Within DFT-PBE, CsCl-type AgLi (Pm-3m) is found to have a density of 5.921 g/cm3, a mean distance to the closest neighbouring atom of 2.755 angstrom, a lattice parameter a of 3.181 angstrom and a ⟨dNN⟩ (Li site, 8-fold coordination) of 2.755 angstrom. As measured, AgLi (Pm-3m) has a density of 5.99 g/cm³ (CsCl type) and a = 3.174 Å (cubic).

tetragonal GeScInSe4 (I-4m2, No. 119) was studied in DFT-PBEsol, where its density equals 5.530 g/cm3, its mean distance to the closest neighbouring atom equals 2.697 angstrom, its lattice parameter a equals 5.482 angstrom, its cell parameter along the c axis equals 10.96 angstrom and its ⟨dNN⟩ (In site, 6-fold coordination) equals 2.756 angstrom.

tetragonal AuCs2F4 (I4/mmm, No. 139) was studied in DFT-PBE, where its density equals 5.473 g/cm3, its mean distance to the closest neighbouring atom equals 2.458 angstrom, its lattice parameter a equals 4.796 angstrom, its cell parameter along the c axis equals 14.21 angstrom and its ⟨dNN⟩ (Au site, 6-fold coordination) equals 2.307 angstrom.

trigonal ordered Al0.5Sc0.5N (P3m1, No. 156) was studied in DFT-PBEsol, where its density equals 4.260 g/cm3, its mean distance to the closest neighbouring atom equals 2.117 angstrom, its lattice parameter a equals 3.026 angstrom, its cell parameter along the c axis equals 14.74 angstrom and its ⟨dNN⟩ (Al site, 6-fold coordination) equals 2.086 angstrom.

Within DFT-PBE, rhombohedral GaB3P2Sb2 (R3m, No. 160) is found to have a density of 4.885 g/cm3, a mean distance to the closest neighbouring atom of 2.111 angstrom, a lattice parameter a of 3.651 angstrom, a cell parameter along the c axis of 36.02 angstrom and a ⟨dNN⟩ (B site, 4-fold coordination) of 2.193 angstrom.

Within DFT-PBEsol, Se (Pm-3m) (+1.2% biaxial strain in the (001) plane) is found to have a density of 5.949 g/cm3, a mean distance to the closest neighbouring atom of 2.774 angstrom, a shortest Se–neighbor distance in the first coordination shell of 2.774 angstrom, a longest Se–X distance (X = first-shell neighbor) of 2.819 angstrom and a lattice strain Δd/d0 of the (001) planes of -0.430 %. In experiments on unstrained Se (phase not stated), the density is 4.8 g/cm³ (given as specific gravity).

Within DFT-r2SCAN, orthorhombic Li3InO2 (Cmme, No. 67) is found to have a density of 3.311 g/cm3, a mean distance to the closest neighbouring atom of 1.882 angstrom, a lattice parameter a of 5.705 angstrom, a length of lattice vector b of 6.043 angstrom, a cell parameter along the c axis of 9.754 angstrom and a ⟨dNN⟩ (Li site, 2-fold coordination) of 1.805 angstrom.

Within DFT-PBEsol, rhombohedral MnPd2Co2 (R3m, No. 160) is found to have a density of 9.998 g/cm3, a mean distance to the closest neighbouring atom of 2.507 angstrom, a lattice parameter a of 2.669 angstrom, a cell parameter along the c axis of 31.16 angstrom and a ⟨dNN⟩ (Mn site, 12-fold coordination) of 2.614 angstrom.